Simulation summary

crystal, symmetry, system, functional, remark, result
SrMnZrN3, P21/m, "(001) surface, 14.6 Å film", DFT-PBEsol, -, surface energy per unit area 1.45 J m-2
Pd3Se2, Cmcm, "Cl_Se defect (8-fold site), 1-in-12 replacement", DFT (r2SCAN), -, substitution energy 0.19 eV
RbKMgH4, I4mm, "(100) face, slab thickness = 10.1 Å", hybrid DFT (HSE06), -, electron affinity 0.82 eV
KEuSiS4, P21/m, "V_S^{×} defect (site 1 of 3), 28-atom supercell", DFT-PBEsol, -, average outward displacement of the defect's nearest neighbors 0.516 Å; displacement d_max of the most displaced host atom 0.516 Å
Ba2CuPoO6, Fm-3m, "Te_Po defect, 1-in-4 replacement", DFT (r2SCAN), -, lattice constant a 8.230 Å; mean dopant–neighbour distance over the 6 closest atoms 1.940 Å; volume change per atom -1.083 %
LaIrCoSi2, I-4m2, "V_Co^{×} defect, 25-atom supercell", r²SCAN+rVV10, -, electronic DOS in a window of about ±0.4 eV centered on the Fermi energy 0.463 states/eV per atom
CaMg2Ir, Cmcm, "In_Mg defect, 1-in-16 replacement", DFT (r2SCAN), -, electronic DOS in a window of about ±0.4 eV centered on the Fermi energy 0.426 states/eV per atom
Zr3In, P63/mmc, "Cd substituting for In (site 2 of 2), 1 in 8", DFT (r2SCAN), -, lattice constant a 6.303 Å; cell length c 10.37 Å; mean dopant–neighbour distance over the 12 closest atoms 3.164 Å; volume change per atom -0.112 %
CsKPdH4, I-4m2, "(100) face, slab thickness = 6.1 Å", HISS+SOC, -, electron affinity 1.08 eV
Bi4Ge3O12 (BGO), I-43d, "Ru_Bi defect, 1-in-8 replacement", DFT (r2SCAN), -, lattice constant a 10.43 Å; mean dopant–neighbour distance over the 3 closest atoms 1.963 Å; volume change per atom -3.258 %
ordered Mg0.4Cd0.6Se0.4Te0.6, Imm2, -, r²SCAN+rVV10, -, calculated minimum direct band gap 1.498 eV
RuTlF6, R-3, "Ti_Ru defect, 1-in-4 replacement", DFT (r2SCAN), -, net spin magnetization integrated over the cell 8 μB; maximum spin magnetic moment on a single atom 1.777 μB
TiW6, R-3, -, DFT (r2SCAN), -, lattice constant a 11.81 Å; cell length c 2.766 Å; crystal density 17.15 g/cm³; avg. NN distance r_NN 2.734 Å; minimum distance between any two atoms 2.733 Å
FrLuS2, R-3m, "(11-20) face, slab thickness = 7.9 Å", DFT-PBEsol, -, electron affinity 1.96 eV
A15 Ti3Pt, -, "Au_Ti defect, 1-in-24 replacement", DFT-PBEsol, -, substitution energy -0.19 eV
SrNi2Ge, P63/mmc, "Ge_Ni^{×} defect, 32-atom cell, μ_i = μ_i(pure element)", DFT-PBEsol, -, energy of formation 0.14 eV
TiRhCuSn, F-43m, -, TPSSh, doubtful, calculated maximum bandgap in the neighbourhood of the Fermi energy 0.381 eV; calculated gap between the highest occupied and lowest unoccupied levels 0.381 eV
Zr3TaC2N2, R-3m, "(11-20) face, slab thickness = 6.4 Å", DFT-PBEsol, doubtful, electronic DOS in a window of about ±0.2 eV centered on the Fermi energy 0.408 states/eV per atom
Zn2InSb2, P-3m1, "(11-20) face, slab thickness = 8.6 Å", DFT (r2SCAN), -, electronic DOS in a window of about ±0.2 eV centered on the Fermi energy 0.348 states/eV per atom
Ca5GaGe2, I4/mcm, -, HSE12s, -, electronic DOS in a window of about ±0.4 eV centered on the Fermi energy 0.512 states/eV per atom
La2ZnO2, I4/mmm, "V_O^{×} defect, 25-atom supercell", HISS, -, electronic DOS in a window of about ±0.4 eV centered on the Fermi energy 0.435 states/eV per atom
Ru4Ta3NbC6, P1, -, DFT-PBEsol, -, calculated bandgap 0.00 eV
Cu2SiS3, -, "(010) surface slab, around 11 Å in thickness, indices relative to the ordered structure's axes", TASK, -, electron affinity 3.75 eV
Pd5In2Ge, Pbam, "(100) surface, 8.4 Å film", rev-vdW-DF2, -, vacuum work function 4.65 eV
SrPd2As4, I4/mmm, -, hybrid DFT (HSE06), -, electronic DOS in a window of about ±0.4 eV centered on the Fermi energy 0.188 states/eV per atom; Voigt–Reuss–Hill shear modulus 20.11 GPa; isotropic Young's modulus in the Voigt–Reuss–Hill (VRH) scheme 55.53 GPa; elastic constant C11 136.9 GPa; elastic constant C12 41.50 GPa; elastic constant C13 55.81 GPa
BaMgBiF, P4/nmm, "(100) face, slab thickness = 13.9 Å", r²SCAN+D3(BJ)-ATM, -, surface energy per unit area 0.73 J m-2
Cr2TiHf2N5, R-3m, "neutral Ti vacancy, 40-atom cell, from the pure elements", DFT-PBEsol, -, energy of formation 3.29 eV
Ir4Al, I4/m, "(001) face, slab thickness = 9.6 Å", hybrid DFT (HSE06), -, vacuum work function 5.29 eV
Sc3NiGa3Ge2, P-62m, "(10-10) face, slab thickness = 11.4 Å", hybrid DFT (HSE06), doubtful: it includes the strain energy of another functional's geometry, surface energy per unit area 0.99 J m-2
Ca3HfTi2Ir3Ga3, Imm2, -, r²SCAN+SOC, -, atomic volume 16.9 Å^3/atom
SrAu3Ga, P4/nmm, -, DFT-PBEsol, -, reflectance R at λ = 589 nm 66.80 %; real part of the complex refractive index at 589 nm 1.826; extinction coefficient at 589 nm 3.743; extinction coefficient at 193 nm 1.468
Sn4SbP2, R-3m, "(11-20) face, slab thickness = 10.2 Å", DFT (LDA), -, vacuum work function 4.43 eV